First-principles data

RPBE-D3(0) on r²SCAN+rVV10 geometries predicts that a single Cl atom on freestanding pristine 1L h-BN (remark: r2SCAN+rVV10 missed the one such barrier measured; bonds of the sheet break open; partly strain, at r2SCAN+rVV10's lattice constant) has an energy of the penetration transition state with respect to the isolated atom of 8.00 eV and an energy relative to ½ Cl2 (at the transition state for passing through) of 9.29 eV.
HSE06+rVV10 on r²SCAN+rVV10 geometries predicts that one Ti atom on free-standing monolayer 1H-MoS2 with two S vacancies, one in each face and as close as they can be, at 6% biaxial tension (remark: the same calculation in r2SCAN+rVV10 missed its lab check; the saddle is unconfirmed) has a transition-state energy relative to the isolated atom, for passage through the sheet of -5.17 eV and an energy relative to an adatom on the pristine sheet at the transition state for passing through of -1.43 eV.